{"compound": "ZrSiO4 (101) covered by Fe (110)", "method": "r²SCAN+rVV10", "equilibrium interface separation d_eq [Å]": 2.06}
{"compound": "substitutional Ge at the SiO2/Si(001) interface, Si site, graded interface model", "system": "1.69 x 10^14 cm^-2", "method": "DFT-r2SCAN", "remark": "an idealized interface; this method failed its lab check", "segregation energy relative to bulk silicon [eV]": -0.07, "dopant-induced potential step at the SiO2/Si interface (positive when SiO2 bands rise relative to Si) [eV]": -0.06}
{"compound": "BaZr0.25Ti0.75O3/KTaO3 heterojunction, pseudomorphic on KTaO3(001)", "method": "a dielectric-dependent hybrid with spin–orbit coupling", "remark": "this method failed a lab check: barrier for electrons", "band offset CBM(KTaO3) − CBM(BaZr0.25Ti0.75O3) [eV]": 0.150}
{"compound": "Nb6C5/SiGe (110) Schottky contact", "method": "DFT-r2SCAN", "specific interfacial energy [J m-2]": 1.00}
{"compound": "amorphous Si0.7Mg0.3O1.03N0.44 on monolayer MoS2", "method": "dielectric-dependent PBE0", "remark": "a learned potential made the glass; this method failed its lab check", "calculated electronic band gap of the insulating layer [eV]": 6.246}
{"compound": "Mo3Si on Si(001), with segregated Be", "method": "r²SCAN with HSE06 band edges", "remark": "this method failed its lab check", "electron Schottky barrier [eV]": 0.48, "hole Schottky barrier [eV]": 0.64}
{"compound": "F-43m InSb(111)A on I41/amd NbBO4(110)", "method": "r²SCAN+rVV10 with HSE06 band edges", "band offset VBM(InSb) − VBM(NbBO4) [eV]": 4.08, "band offset CBM(InSb) − CBM(NbBO4) [eV]": -0.13}
{"compound": "CoZn13/BeTe (110) Schottky contact", "method": "DFT-r2SCAN", "specific interfacial energy [J m-2]": 0.47}